Simulation summary

## h-BN [P63/mmc], B on N's site next to a vacancy of N, at the measured lattice, charge 0, spin 1/2, about Cs symmetry, nucleus: B with 1 N at 1.49 Å and 1 B at 1.63 Å, 1.63 Å from the atom with the most spin
PBEsol on HSE06 geometries results
isotropic component of the boron-11 hyperfine interaction: 11.1 MHz
axial part b of the boron-11 hyperfine tensor (where A∥ = a + 2b): 11.9 MHz
∫(ρ↑ − ρ↓) dV over the atom's Voronoi cell: 0.216 electrons

## 4H-SiC [P63mc], B on Si's site next to F on C's site, 4H polytype, charge +1, spin 1/2, on the hexagonal site of Si and the quasi-cubic site of C, about C1 symmetry, nucleus: B with 3 C at 1.63 to 1.64 Å, part of the defect, 3.68 Å from the atom with the most spin
DFT-HSE06 results
remark: this charge is never the stable one; in a test radical the isotropic part was over 25% off the all-electron value
isotropic component of the boron-11 hyperfine interaction: 5.43 MHz
axial part b of the boron-11 hyperfine tensor (where A∥ = a + 2b): 2.98 MHz